Calculated properties

MnLiK2F6 (space group I4/mmm, no. 139) | r2SCAN+U (remark: the magnetic order is undecided) | net spin moment: 0.40 Bohr magnetons per atom
MnNi4Pt (space group Amm2), element: H | r2SCAN | average binding energy of inserted H: -0.06 eV